Calculated properties

formula; symmetry; functional; electronic permittivity; ionic permittivity; refractive index; birefringence; reflectance below the gap; electronic polarisability [Å³ per formula unit]
NiO4F2; No. 29; r2SCAN+rVV10 and HSE06; 2.46; 0.92; 1.57; 0.183; 0.049; 6.99